DFT results

r2SCAN+rVV10 with HSE06 band edges gives the Fm-3m CsF(100)/Ia-3 Y2O3(110) heterojunction a VBM of CsF relative to Y2O3 of -2.13 eV and a CBM of CsF relative to Y2O3 of -0.46 eV.